| Crystal | Symmetry | System | Theory | Result |
|---|---|---|---|---|
| CsDyTe4 | P4/nbm | - | r²SCAN+rVV10 | ΔE$_f$ -1.12 eV atom⁻¹ |
| RbScO$_2$ | R-3m | - | r2SCAN | total magnetic moment per atom 0.00 Bohr magnetons per atom |
| HgZn$_3$Te$_4$ | Pmn2$_1$ | - | DD-r²SCANH with spin-orbit coupling | computed electronic band gap 1.54 eV |
| Sr$_2$PaN$_3$ | C2/m | - | r²SCAN+rVV10 | total magnetic moment per atom 0.00 Bohr magnetons per atom |
| FeZr$_6$Br$_{12}$(10-10) slab | R-3 | - | r²SCAN+rVV10 | surface formation energy 0.27 J/m2 |
| Al$_2$SbAs | Pmm2 | no spin | r²SCAN+rVV10 | cell volume per atom 25.8 Å3/atom |
| magnesium hafnate | Pna2$_1$ | - | r2SCAN | total magnetic moment per atom 0.00 Bohr magnetons per atom |
| MgBeSi2P4 | I-4 | - | HSE06 | computed minimum direct energy gap 1.97 eV |
| Ra$_2$Pt | P-3m1 | - | r²SCAN+rVV10 | energy barrier for interlayer sliding 0.77 meV/Å^2; sliding energy barrier (higher value if there are two interlayer gaps) 0.77 meV/Å^2 |
| AsSeF | Pmn21 | - | HSE06 | computed minimum direct energy gap 2.79 eV; computed E$_g$^SOC 2.55 eV |
| Y$_{11}$AgNb$_3$ReO$_{28}$ | P1 | - | HSE06 | computed E$_g$^SOC 1.69 eV; density ρ 5.69 g cm⁻³; decomposition energy (negative if stable) 34 meV per atom |
| CaCo$_2$Te$_3$O$_8$Cl$_2$ | P2$_1$/c | - | r²SCAN+U+rVV10 | density ρ 4.65 g cm⁻³; decomposition energy (negative if stable) -14 meV per atom |